Simulation summary

Within DD-PBE0 on HSE06 geometries, a pair made of interstitial H and Si incorporated on the Al sublattice (H$_{i}$–Si$_{Al}$) in theta-Al$_2$O$_3$ (charge +1, spin 1/2, on the Al site with 4 O at a mean 1.77 Å, about C1 symmetry, nucleus: H with 1 O at 1.41 Å, part of the defect and with the most spin) (remark: this charge is never the stable one) is found to have an isotropic ¹H hyperfine coupling a of 743 MHz, an axial ¹H hyperfine coupling b (A∥ = a + 2b) of 14.9 MHz and a net spin on the atom (in its Voronoi cell) of 0.477 electrons.
AlMe2(OiPr) adsorbed on fluorinated bixbyite Y2O3(111), with 3.1 bridging F per nm² (intact molecule, surface coverage 0.52 nm^-2) was studied in rev-vdW-DF2//r2SCAN+rVV10 (remark: not checked against measurements; counts from the monomer, though the vapour can be largely dimers), where its adsorption energy (negative if bound) equals -2.94 eV.
Within r2SCAN, a Ga atom (bonded to 4 O; 3.36 Å from the defect) at an O vacancy (charge +2; the missing O was bonded to 3 Ga; nearest metals Ga at 1.7 Å, Ga at 2.3 Å, Ga at 2.3 Å, Ga at 3.4 Å and Ga at 3.6 Å) in a-InGaZnO (In:Ga:Zn = 1:4:1) (remark: such values missed their lab check; a learned potential made the glass) is found to have a quadrupole coupling C_Q of ⁷¹Ga of -13.9 MHz and a field-gradient asymmetry η of 0.28.
Within HSE06, interstitial Au (Au$_{i}$) in Dy$_2$O$_3$ (space group Ia$\bar{3}$) (remark: this charge state isn't settled) is found to have a distance from the Au atom to its nearest neighbour, O (charge -2) of 2.47 Å.
Within LAK with a full core hole on r2SCAN geometries, an O atom (neighbours In at 2.07 Å (which has 5 O), In at 2.18 Å (6 O), In at 2.18 Å (6 O); 1.93 Å from the defect) at an O vacancy (charge +2; the missing O was bonded to 4 In; nearest metals In at 2.1 Å, In at 2.2 Å, In at 2.5 Å, In at 2.7 Å and In at 3.0 Å) in a-InGaZnO (In:Ga:Zn = 10:1:1) (remark: such values missed their lab check; a learned potential made the glass; includes a lasting rearrangement of the glass) is found to have a shift of the onset of the O K-edge absorption (relative to the same atom without the defect) of -0.34 eV and a shift of the centroid of the O K-edge absorption (relative to the same atom without the defect) of 0.00 eV.
Within r2SCAN, Sn diffusing by the vacancy mechanism in IrAl (space group Pm$\bar{3}$m) (substituting for Al, as a complex with a vacant Al site) (remark: not checked against measurements; the ideal crystal is unstable in this method; an upper bound; activation energies built on it missed their lab check) is found to have a migration barrier (in all three dimensions) of 2.32 eV and a top of the highest hop in which the guest moves (above the lowest guest-vacancy pair) of 2.23 eV.
polar orthorhombic HfO$_2$ with Ti substituting for 12.5% of the cations (biaxially strained (0%) (111) film, single Hf$_{28}$Ti$_4$O$_{64}$ SQS, coherent polarization reversal by exchange of the polar and nonpolar spacer layers) was studied in LDA (remark: not checked against measurements), where its switching barrier equals 89.8 meV per formula unit, its energy of the reversed state relative to the start, with the dopants left in place equals 0.3 meV per formula unit and its spontaneous polarization (half the charge switched along c) equals 58.6 μC/cm².
Within binary-encounter-Bethe (BEB) theory on G0W0 levels//ωB97X-D3(BJ), gaseous OsMe2 (name: dimethylosmium) (remark: not checked against measurements) is found to have a peak total electron-impact ionization cross section of 14.8 Å² and an electron energy at the peak of the ionization cross section of 65 eV.
Within r2SCAN on HSE06 geometries, a pair made of the In vacancy and N incorporated on the O sublattice (V$_{In}$–N$_{O}$) in bixbyite In$_2$O$_3$ (charge +1, spin 1/2, on the In site with 6 O at a mean 2.19 Å, about C1 symmetry, nucleus: In with 5 O at 2.08 to 2.22 Å, 3.43 Å from the atom with the most spin) (remark: this charge is never the stable one) is found to have a net spin on the atom (in its Voronoi cell) of 0.002 electrons.
An O atom (bonded to 4 Zn; 2.42 Å from the defect) at an O vacancy holding one H (charge -1; as H on metal; the missing O was bonded to 1 Ga and 3 Zn; nearest metals Ga at 1.7 Å, Zn at 1.8 Å, Zn at 2.3 Å, Zn at 2.6 Å and Zn at 3.1 Å) in amorphous GaZnO_x (Ga/Zn = 1/5) was studied in HSE06 on r2SCAN geometries (remark: such values missed their lab check; a learned potential made the glass; it may ionize in a larger cell; metals trap two of the electrons, and in HSE06 such forms are almost never as stable as charge +1; the sign means little, as η is near 1), where its quadrupole coupling C_Q of ¹⁷O equals -1.37 MHz.
Within r2SCAN+rVV10, layered hexagonal (held flat) AlN with Mg on 8.33% of the cation sites and Si on 8.33% of the cation sites (clamped to the wurtzite phase's (0001) plane at -1% biaxial strain, one quasi-random Al40Mg4Si4N48 cell) (remark: not checked against measurements) is found to have an energy relative to the wurtzite film of 499.0 meV per formula unit.
Within DD-PBE0, interstitial O in amorphous InGaZnO4 of low density (5.53 g/cm³) (at a site where it rests at charge 0 as a peroxide ion, with O bonded to Ga at 1.94 Å, In at 2.19 Å, and O bonded to Ga at 2.02 Å, In at 2.14 Å) (remark: a learned potential made the glass; not checked against measurements, and a related check on crystals missed; a single hole may be bound too weakly; one site in one model) is found to have a transition level below conduction band (0/-1) of 1.03 eV, a transition level below conduction band (-1/-2) of 2.20 eV, a transition level above valence band (0/-1) of 2.49 eV and a transition level above valence band (-1/-2) of 1.32 eV.
Al diffusion along the (21-31) twin boundary in hcp Ru was studied in PBEsol (remark: the same calculation in r2SCAN missed its lab check), where its segregation energy from its most stable site in bulk Ru (negative if bound) equals -0.66 eV.
A pair made of the As vacancy and Be incorporated on the Ga sublattice (V$_{As}$–Be$_{Ga}$) in zinc-blende GaAs (spin state with total moment 0 μB for defect charge 0 and 1 μB for defect charge -1, metastable form of the defect at charge 0) was studied in r2SCAN (remark: one charge is never the lowest (negative U)), where its mass-weighted displacement ΔQ between the charge states (0/-1) equals 5.46 amu^½ Å and its largest displacement of an atom between the charge states (0/-1) equals 0.60 Å.
Within PBEsol, randomly distributed Cu_Zr substitutional defects in ZrN (space group Fm$\bar{3}$m) (2.9 defects per 100 lattice sites, i.e. 6% of the Zr sublattice) is found to have a root-mean-square displacement of the atoms from their lattice sites of 0.12 Å and a largest principal strain against the perfect crystal at equal volume (in any cell, uncertain by up to 2 points) of 0.2 %.
A C atom (in C4H13HfN2O; bonded to 3 H and N; one of 4 alike) of the adsorbed product of the step O-Hf(NMe2)3* + H2O → O-Hf(NMe2)2(OH)* + HNMe2 (earlier: Hf(NMe2)4 binds at O-H and loses NMe2 as HNMe2) on hydroxylated monoclinic HfO$_2$($\bar{1}$11) surface (2.3 terminal OH/nm², 2.3 bridging OH/nm²) (areal coverage of 0.76 per square nanometer) was studied in HSE06 ΔSCF on r2SCAN+rVV10 geometries (remark: not checked against measurements; the product may have lower forms), where its core-level C 1s binding-energy shift (relative to C bonded to 3 H and N in gaseous Hf(NMe2)4, a mean over 8 such atoms) equals -0.61 eV.
An O atom (neighbours In at 2.07 Å (which has 5 O), In at 2.16 Å (5 O), In at 2.17 Å (5 O), In at 2.30 Å (5 O)) in a-InGaZnO (In:Ga:Zn = 3:2:1) (undefected host, quenched structure no. 6) was studied in HSE06 ΔSCF on r2SCAN geometries (remark: not checked against measurements; a learned potential made the glass), where its core-level O 1s binding-energy shift (relative to its element's mean in the defect-free film) equals 0.12 eV.
The reaction H2S(g) → S(surface) + H2(g) on Ir(100) slab, initially bare, with S surface coverage of 13.6 atoms per square nanometre (1.18 nm² surface cell) was studied in rev-vdW-DF2//r2SCAN+rVV10 (remark: r2SCAN+rVV10 missed its lab check; a rebuilt layer, which a real surface needn't reach), where its mean reaction energy (from zero up to this coverage) equals -1.15 eV.
decomposition of AlH$_3$(N(CH$_3$)$_3$)* to AlH$_3$* + N(CH$_3$)$_3$* on Rh(111) with a preadsorbed Al layer of 11.9 nm⁻² (surface cell area 1.01 nm²) was studied in RPBE//rev-vdW-DF2 (remark: the barrier may be too high, as the path starts above the reactants' lowest state; the saddle has no imaginary mode on a rigid slab; the surface itself rearranges; the layer rearranges into a higher form than its reference, and a lower one may exist; the search may have missed a lower arrangement of the layer; the saddle is mainly another motion than the bond's breaking; further bonds break past the saddle), where its activation barrier from the adsorbed reactant equals 0.61 eV and its energy of the transition state relative to the gas-phase reactant equals -0.28 eV.
A pair made of C incorporated on the O sublattice and As incorporated on the Si sublattice (C$_{O}$–As$_{Si}$) in α-quartz SiO$_2$ (space group P3$_2$21) (total spin moment of 1 μB in the 0 charge state and 0 μB in the -1 charge state) was studied in r2SCAN + one-dimensional multiphonon theory with HSE06 coupling (remark: it has rearranged away from the named sites; depends on where the coupling is taken; such values missed their lab check badly, and real capture can be far faster), where its direct multiphonon capture cross-section at 300 K (electron capture at charge 0) equals 1.6e-17 cm².
a single Nb adatom on bare NiSi(010), in the setting Pnma, whose b is the shortest axis was studied in transition-state theory on rev-vdW-DF2 with r2SCAN+rVV10's prefactor (remark: the same calculation in r2SCAN+rVV10 missed its lab check on barriers; the adatom is only metastable, as it can enter the surface; probably depends on the cell's size; the thin slab distorts; the surface is metastable, as it has a lower form), where its rate per path of hopping in the second easiest direction (25 °C) equals 6.6e-30 s⁻¹, its rate per path of hopping in the second easiest direction (100 °C) equals 1.9e-21 s⁻¹, its rate per path of hopping in the second easiest direction (250 °C) equals 8.7e-12 s⁻¹ and its rate per path of hopping in the second easiest direction (400 °C) equals 2e-06 s⁻¹.
Fe/1T-ZrS$_2$ monolayer (single adatom) was studied in r2SCAN+rVV10, where its distance to the nearest S atom (at its lowest site) equals 2.22 Å, its height above the clean surface's outermost atom (at its lowest site) equals 0.51 Å, its Bader charge (at its lowest site) equals 0.61 e and its magnitude of its Hirshfeld spin moment (at its lowest site) equals 2.57 μB.
Within LDA + Kubo-Greenwood on PBEsol geometries, randomly distributed Br_Ta substitutional defects in Ta (space group Im$\bar{3}$m) (defect-to-lattice-site ratio 6.0:100, frozen ions, orientationally averaged) is found to have a residual resistivity of 42.6 μΩ cm and a residual resistivity per defect concentration of 7.1 μΩ cm per % of sites.
An O atom (bonded to 3 Ga; 3.69 Å from the defect) (the higher in coupling of 2 such) at interstitial H (charge +1; as a hydroxyl; nearest metals Zn at 2.3 Å, Ga at 2.4 Å, Zn at 2.5 Å, Ga at 2.7 Å and Ga at 3.2 Å) in amorphous GaZnO_x (Ga/Zn = 2/1) was studied in r2SCAN (remark: such values missed their lab check; a learned potential made the glass; includes a lasting rearrangement of the glass), where its quadrupole coupling C_Q of ¹⁷O equals 5.64 MHz and its field-gradient asymmetry η equals 0.38.